When RbIn3 (space group I-4m2) is calculated with PET-MAD-S 1.6 (machine-learned potential), the formation energy from the elements is -0.25 eV/atom.
We ran optB88-vdW on Pt4SSe7 (space group P3m1) and found that its average DOS within approximately ±0.4 eV of the Fermi level is 0.211 states/eV per atom.
When the (110) surface of GaAlGe (space group F-43m) (8.8 Å film) is calculated with DFT-HSE06, the computed E_gap is 0.00 eV.
We ran DFT-PBEsol on SrPdSi3 (100) (space group I4mm) (8.5 Å slab) and found that its electron work function is 3.91 eV.